First-principles data

compound	symmetry	case	method	result
strontium pyrovanadate (Sr2V2O7)	C2/m	Eu_Sr	r2SCAN with HSE06 band edges	luminescence band width at 300 K for capture of a hole by the defect with charge 0 0.49 eV
rhombohedral trinickel diselenide	-	(11-20) surface plane, top layer 2 Se, then 2 Ni	r²SCAN	workfunction 5.31 eV
BeZnSi2P4	I-4	Ce on Zn's site	r2SCAN with HSE06 band edges	transition level ε(+2/+1) measured from the VBM 0.11 eV; transition level ε(+2/+1) measured down from the CBM 1.86 eV; transition level ε(+1/0) measured from the VBM 1.74 eV; transition level ε(+1/0) measured down from the CBM 0.23 eV
cementite-type triiron boride	-	(110) surface plane, top layer FeB, then 2 Fe	r²SCAN	azimuthally averaged tensile surface stress 2.4 N/m